When IrCo2Ni [P4/mmm, No. 123] (pressurized to 12 GPa) is calculated with WC, the magnetic moment is 0.90 μB/atom.
When InGaNAs [R3m, No. 160] is calculated with LAK, the density of states within about 0.2 eV of the Fermi level is 0.068 states/eV per atom.
When KLiNb2O6 [R32, No. 155] is calculated with TPSS (remark: doubtful: it includes the strain energy of another functional's geometry), the formation energy is -2.50 eV/atom.
We ran PBE on In3Ga3As5Sb [Pm] (+2.25% shear strain between [001] and [010]) and found that its theoretical band gap is 0.00 eV.
We ran PBE on YGaAlN3 [Cm, No. 8] (uniaxially strained by +3% along [100], zero transverse strain) (remark: doubtful) and found that its hole mass (harmonic mean over directions) is 1.337 m_e.
When MoTaTe4 [P-6m2, No. 187] is calculated with LDA, the density of states at the Fermi level is 0.663 states/eV per atom.
When In8GeSiO16 [P-1] (at 2 GPa) is calculated with PBE (remark: doubtful), the hole mass (harmonic mean over directions) is 4.828 m_e.
We ran r2SCAN on TaNb2AsO10 [Pm, No. 6] (pressurized to 12 GPa) and found that its longest distance from Ta to its first shell of neighbours is 2.170 Å and its change in volume is -5.847 %.